First-principles data

compound & symmetry & system & functional & remark & result \\
\hline
LiBaBi & P4/nmm & - & WC & - & directionally averaged hole effective mass (harmonic mean) 0.149 m₀ \\
Li$_2$CdSiTe$_2$Se$_2$ & C2 & - & rMS-RPBEl & - & directionally averaged hole effective mass (harmonic mean) 1.207 m₀; E$_{mix}$ (ref. Li$_2$CdSiSe$_4$ and Li$_2$CdSiTe$_4$, both I$\bar{4}$2m) 6.043 meV per atom \\
Hf$_3$SnS$_8$ & P2/m & - & r2SCAN+rVV10 & - & directionally averaged hole effective mass (harmonic mean) 0.994 m₀ \\
MnGa$_2$O$_4$ & Fd$\bar{3}$m & - & PBEsol & not the ground state; doubtful & directionally averaged hole effective mass (harmonic mean) 0.794 m₀ \\
CaTi$_2$O$_5$ & P$\bar{1}$ & - & LDA+U & doubtful & directionally averaged hole effective mass (harmonic mean) 5.789 m₀ \\
HfSSe & C2/m & - & mTASK & - & directionally averaged hole effective mass (harmonic mean) 0.345 m₀ \\
Ag$_2$PbBr$_4$ & C2/m & - & r2SCAN & - & directionally averaged hole effective mass (harmonic mean) 1.696 m₀ \\
C$_3$NH$_5$Br & P$\bar{1}$ & sheet, 1 layer & rVV10 & - & directionally averaged hole effective mass (harmonic mean) 3.518 m₀ \\
As$_4$SeS$_3$Br$_4$ & Cm & - & rVV10 & - & directionally averaged hole effective mass (harmonic mean) 1.526 m₀ \\
CaO$_4$Cl$_2$ & Ccce & - & r2SCAN+D3(BJ) & - & directionally averaged hole effective mass (harmonic mean) 3.149 m₀ \\
Cs$_2$Pb$_2$STe$_2$ & C2/m & - & PBEsol & - & directionally averaged hole effective mass (harmonic mean) 1.118 m₀; shear modulus (VRH average) 3.73 GPa; aggregate Young's modulus Y (VRH) 10.23 GPa; Poisson's ratio ν$_H$ in the Hill approximation 0.373; longitudinal sound speed in the polycrystalline material 1.845 km/s \\
BaGa$_2$Se$_4$ & Cccm & - & AM05 & - & directionally averaged hole effective mass (harmonic mean) 0.661 m₀ \\
TlNiGaF$_6$ & P312 & - & PBEsol & doubtful & directionally averaged hole effective mass (harmonic mean) 7.516 m₀ \\
SnSi$_2$N$_4$ & P2$_1$/m & - & PBEsol & - & directionally averaged hole effective mass (harmonic mean) 1.286 m₀; shear modulus (VRH average) 66.36 GPa; aggregate Young's modulus Y (VRH) 178.7 GPa; highest phonon frequency at q = 0 for the cell used in the calculation 1010 cm^-1; Poisson's ratio ν$_H$ in the Hill approximation 0.347; theoretical Vickers hardness (H$_v$, empirical model) 10.02 GPa \\
InGaB4As6 & Cm & - & SCAN & - & directionally averaged hole effective mass (harmonic mean) 0.212 m₀ \\
AgLiCdSiSeS$_3$ & P1 & - & PBEsol & doubtful & directionally averaged hole effective mass (harmonic mean) 0.915 m₀ \\
YGe$_2$NbO$_6$ & Amm2 & - & LDA & - & directionally averaged hole effective mass (harmonic mean) 1.024 m₀ \\
MgSnZn$_2$O$_4$ & Cm & - & SG4 & doubtful & directionally averaged hole effective mass (harmonic mean) 2.128 m₀ \\
Zn$_3$NiO$_4$ & Cmmm & - & PBEsol & not the ground state; doubtful & directionally averaged hole effective mass (harmonic mean) 0.905 m₀ \\
Lu3ScC3 & Cc & - & r2SCAN & - & directionally averaged hole effective mass (harmonic mean) 0.203 m₀; shear modulus (VRH average) 49.00 GPa; aggregate Young's modulus Y (VRH) 127.0 GPa; E$_{mix}$ (ref. Sc$_4$C$_3$ and Lu$_4$C$_3$, both I$\bar{4}$3d) 8.274 meV per atom; Poisson's ratio ν$_H$ in the Hill approximation 0.296; longitudinal sound speed in the polycrystalline material 4.214 km/s \\
CuAuB2S4 & P1 & - & WC & - & directionally averaged hole effective mass (harmonic mean) 1.160 m₀ \\
CoSb$_2$O$_3$Br$_2$ & P$\bar{1}$ & sheet, 1 layer & r2SCAN+rVV10 & not the ground state & directionally averaged hole effective mass (harmonic mean) 1.421 m₀; maximum local spin moment 2.541 Bohr magnetons \\
Be$_2$Ge$_2$PSb$_3$ & C2 & - & HSE06 & - & directionally averaged hole effective mass (harmonic mean) 0.167 m₀ \\
Fr2Te3 & Cmc21 & - & HSE12 & doubtful & directionally averaged hole effective mass (harmonic mean) 1.562 m₀ \\